Simulation summary

## HfO2(-111) (monoclinic, hydroxylated, 2.3 terminal OH nm⁻² + 2.3 bridging OH nm⁻²), O atom (in C4H13N2OSn; bonded to H and Sn, and to Hf of the surface) of the adsorbed product of the step O-Sn(NMe2)3* + H2O → O-Sn(NMe2)2(OH)* + HNMe2 (earlier: Sn(NMe2)4 binds at O-H and loses NMe2 as HNMe2), adsorbed at an areal density of 0.76/nm²
r2SCAN on r2SCAN+rVV10 geometries results
remark: the product may have lower forms
initial-state Bader charge of O (no core hole): -1.31 e
q_Bader(O) with the core hole (hole charge included): -0.85 e
change in adsorbate Bader electron population from the ground state to the core-hole state (overestimates electron transfer): 0.23

## monoclinic ZrO2, tantalum–silicon complex (Ta_Zr–Si_Zr), defect charge of +1
DFT (r2SCAN) results
q_Bader(O) for one atom 3.1 Å from the defect center: -1.26 e
q_Bader(O) for one atom 3.4 Å from the defect center: -1.30 e
q_Bader(O) for one atom 3.6 Å from the defect center: -1.48 e
q_Bader(O) for one atom 3.7 Å from the defect center: -1.28 e
q_Bader(O) for one atom 3.8 Å from the defect center: -1.26 e
q_Bader(Zr) for one atom 4.0 Å from the defect center: 2.67 e

## corundum (Al2O3), oxygen–lanthanum complex (O_i–La_Al), defect charge of 0
DFT (r2SCAN) results
q_Bader(O) for one atom 1.2 Å from the defect center: -0.79 e
q_Bader(O) for one atom 1.7 Å from the defect center: -0.90 e
q_Bader(O) for one atom 1.9 Å from the defect center: -1.58 e
q_Bader(O) for one atom 2.2 Å from the defect center: -1.62 e
q_Bader(O) for one atom 2.5 Å from the defect center: -1.58 e
q_Bader(O) for one atom 2.6 Å from the defect center: -1.66 e